Calculated properties

Formula	Case	Theory	Remark	Solution energy (taking up α-cristobalite and giving off monoclinic HfO2) [eV per Si]	Magnitude of the change on doping in the vacuum-level step [eV]
vacuum-separated Hf0.5Zr0.5O2 (001) slab containing 6 cation planes and constructed from the antipolar orthorhombic structure (space group Pbca)	indexed on a 10.0 × 5.2 × 5.1 Å cell, Hf and Zr in alternate planes, bare, doped with 1 Si for Hf per 53 Å² cell, dopants in the middle layers	LDA on r2SCAN+rVV10 geometries	not checked against measurements	1.743	0.02